Computed values

When a neutral vacancy on the Ir sublattice (V(Ir)) (14-fold site) in Mg2Ir4GaSb (R-3m, rhombohedral) (32-atom supercell) is calculated with PBE, the average outward breathing displacement of the defect's nearest neighbours is -0.043 angstrom and the largest host-atom relaxation distance is 0.118 angstrom.
When the (0 1 0) surface of ScNbSi2 (Pmn2_1, orthorhombic) (film thickness 6.9 Å) is calculated with vdW-DF (remark: doubtful: it includes the strain energy of another functional's geometry), the surface energy per unit area is 1.86 J/m2.
When the (0001) surface of CoNi2 (P-3m1, trigonal) (film thickness 18.0 Å) is calculated with EAM (force field), the surface energy per unit area is 2.76 J/m2.
We ran SevenNet-l3i5 (machine-learned potential) on Sn3ZnO4 (Cmmm, orthorhombic) (remark: doubtful: it relaxed to a cell whose proportions differ from the given one's by over 8%) and found that its frequency of the highest optical mode at Γ in the computed cell is 383.9 1/cm.
We ran MACE-MPA-0 (machine-learned potential) on Sb substituting for S in LiScS2 (R-3m) (1 in 14) and found that its substitution energy is 3.61 eV.
When YScGeSiO7 (P1, triclinic) is calculated with SevenNet-0 (machine-learned potential), the transverse sound velocity vt of the polycrystalline aggregate is 3.550 km/s and the θD from elastic constants is 503.6 K.
Measurements on SiO2 (phase not stated) find a mean surface energy of 0.287 J/m² (surface free energy in vacuo). We ran SevenNet-0 (machine-learned potential) on the (100) surface of stishovite (SiO2) (P42/mnm) (10.6 Å film) and found that its surface energy per unit area is 1.06 J/m2.
When the (1 0 0) surface of Co2Pd (Immm, orthorhombic) (film thickness 6.5 Å) is calculated with PW91, the density of electronic states g(E) within roughly 0.2 eV on either side of the Fermi level is 1.028 states/eV per atom, the spin polarisation near the Fermi level is -69.92 % and the maximum atom-resolved spin moment is 1.999 μB.
When neutral antisite Si on the Pt sublattice (Si(Pt)) in PtNi3Si4 (R3, rhombohedral) (relative to the pure elements, supercell of 32 atoms) is calculated with PET-MAD-S 1.6 (machine-learned potential), the defect formation enthalpy ΔHf is 3.01 eV.
We ran optB86b-vdW on a neutral vacancy on the Mo sublattice (V(Mo)) (site 1 of 3) in ordered W0.25Mo0.75Se0.25Te1.75 (P3m1, trigonal) (36-atom supercell) and found that its total magnetic moment per cell is 0.093 μB and its maximum atom-resolved spin moment is 0.025 μB.
When a neutral O interstitial defect (O(i)) in ordered In0.75Ga0.25Se (P3m1, trigonal) (32-atom supercell) is calculated with PBE+D3(BJ), the largest host-atom relaxation distance is 0.422 angstrom.
We ran r2SCAN+D3(BJ) on a 2D form of InS (P-6m2, hexagonal) (layer count 2) and found that its CBM depth below vacuum is 4.51 eV.
When the (1 0 0) surface of LaBiAl2O6 (I-42m, tetragonal) (film thickness 10.7 Å) is calculated with LDA, the CBM depth below vacuum is 4.07 eV.
In experiments on TiO2 (rutile, P42/mnm), the mean surface energy is 2.2 J/m² (calorimetry). When the (0 0 1) surface of rutile (TiO2) (film thickness 7.4 Å) is calculated with PBEsol (remark: doubtful: it includes the strain energy of another functional's geometry), the surface energy per unit area is 1.79 J/m2.
When Ga2NbSbO8 (Cm, monoclinic) is calculated with HSE06@PBE, the calculated widest band gap in the vicinity of the Fermi level is 4.238 eV and the calculated highest occupied to lowest unoccupied eigenvalue gap is 4.238 eV.
We ran r2SCAN on Bi substituting for Nb (site 1 of 3) in TaNb5N6 (R32) (20% Bi) and found that its density of electronic states g(E) within roughly 0.4 eV on either side of the Fermi level is 0.304 states/eV per atom.